DFT results

formula  space group  functional  result
ZrOTe  P4/nmm  r2SCAN+rVV10  bulk modulus divided by modulus of rigidity 1.49; longitudinal speed of sound 4.03 km s⁻¹; shear wave velocity 2.40 km s⁻¹; average sound speed v_avg 2.65 km s⁻¹; Debye temperature T_D 292 K; minimal lattice thermal conductivity (k_min) 0.67 W/mK
ScPtAl₄Ge₂  R3̄m  r2SCAN meta-GGA  elastic tensor component C11 185 GPa; elastic tensor component C12 72.6 GPa; elastic tensor component C13 47.8 GPa; elastic tensor component C33 170 GPa; elastic tensor component C44 55.4 GPa; elastic tensor component C14 9.2 GPa
Ca2ScUS6  P21/c  r2SCAN meta-GGA  largest on-site spin moment (sphere-integrated) 1.18 μB; relative energy of the lowest-lying non-altermagnetic spin structure (lowest altermagnet taken as zero) -0.9 meV per magnetic atom
KAgGeF₆  P312  r2SCAN meta-GGA  n(K 3p) per atom summed over filled states 6.0; occupied K 3p band center relative to the valence band maximum -11.41 eV; n(Ag 4d) per atom summed over filled states 10; occupied Ag 4d band center relative to the valence band maximum -0.53 eV; n(Ge 4s) per atom summed over filled states 0.5; occupied Ge 4s band center relative to the valence band maximum -8.59 eV
Sc₄CuC₂S  P6̄m2  r2SCAN meta-GGA  D(E_F) 0.41 per eV per atom
ordered Zr₀.₂₅Ti₀.₇₅As  P3m1  r2SCAN meta-GGA  reflectance at 450 nm 43 %; reflectance at 550 nm 45 %; reflectance at 633 nm 48 %; reflectance at 650 nm 48 %
Hf₄AlC₂P  P6̄m2  r2SCAN meta-GGA  ⟨V_Bader⟩(Hf) 13.2 Å³; ⟨V_Bader⟩(Al) 24.8 Å³; ⟨V_Bader⟩(C) 14.4 Å³; ⟨V_Bader⟩(P) 20.6 Å³
C12H10Cl2N2O6  P-1  r2SCAN+rVV10  principal component of the electric field gradient at the nitrogen site -7.21 ×10²¹ V/m²; EFG asymmetry (N) 0.33; N quadrupolar coupling constant C_Q (absolute value) 3.57 MHz; position of the highest-frequency peak in the nitrogen NQR spectrum 2.97 MHz; principal component of the electric field gradient at the chlorine site 35.7 ×10²¹ V/m²; EFG asymmetry (Cl) 0.21
ScNi₅In₇  Imm2  r2SCAN meta-GGA  shortest Ni–In bond length 2.59 angstrom; shortest Sc–In bond length 2.94 angstrom
C₇H₈N₄S  P2₁  r2SCAN+rVV10 shifted to the HSE06 gap  n (λ = 589 nm, E at 10° to a) 1.74; refractive index for 589 nm light polarised parallel to the b-axis 1.93; 589 nm refractive index for polarization 11° off the c-axis 2.14
Y3Zn2Ga9  Immm  r2SCAN meta-GGA  real dielectric function ε_1(633 nm) -3.7; imaginary part of the dielectric function at 633 nm 29
LuBi₃O₆  R3̄  r2SCAN meta-GGA  bulk modulus K 60 GPa
ordered Ba₀.₂₅Sr₀.₂₅Ca₀.₅Au  R3̄m  r2SCAN meta-GGA  worst-axis ρ_0λ 29.1 ×10⁻¹⁶ Ω m²
BaCu2H4  Cc  r2SCAN meta-GGA  effective electron mass at 5° to the c direction 0.41 m₀; electron mass in a direction 5° away from the perpendicular to the b–c plane 0.73 m₀; conduction-band effective mass along b 1.3 m₀
SrAl₂As₂  P6₃/mmc  r2SCAN shifted to the HSE06 gap  computed E_onset − E_g 0.98 eV; direct absorption edge (α = 10 μm⁻¹) 2.43 eV; α_dir(589 nm) 2.6 per μm; ideal solar conversion efficiency of a 0.5 micron thick PV cell without phonon-assisted absorption 9.0 %
NaCuZnF6  P-31c  r2SCAN meta-GGA  principal component of the electric field gradient at the fluorine site 10.9 ×10²¹ V/m²; EFG asymmetry (F) 0.79